According to PBE0-D3(BJ) on r2SCAN+rVV10 geometries, the reaction Ge-Se + CH3OH → Ge-OCH3 + H-Se of one molecule with one Ge-Se bond in amorphous phase of GeSe (at one 2.36 Å bond picked for a low transition state, with the attacked Ge bonded to 4 Se, and the leaving Se to 2 Ge at an angle of 97° to the bond) (remark: barely checked against measurements; a learned potential made the glass; probably about 0.2 eV too low, to judge by coupled cluster on molecules; a higher saddle may lie on the way) has a TS energy (relative to the isolated molecule and bare glass) of 0.54 eV and an activation energy Ea from the lowest-energy pre-reaction state at the bond of 1.32 eV.
At the r2SCAN+rVV10 level, the reaction Si-O + HBr → Si-Br + H-O of one molecule with one Si-O bond in amorphous phase of Hf2Si2O5N2 (at one 1.6 Å bond picked for a low transition state and for a low product, with the attacked Si bonded to 3 O and 1 N, and the leaving O to 1 Si and 1 Hf at an angle of 137° to the bond) (remark: barely checked against measurements; a learned potential made the glass; probably about 0.2 eV too low, to judge by coupled cluster on molecules; the search is unsure in glasses with a metal; the highest of 2 saddles; the attacked bond doesn't fully break) shows a TS energy (relative to the isolated molecule and bare glass) of 0.82 eV.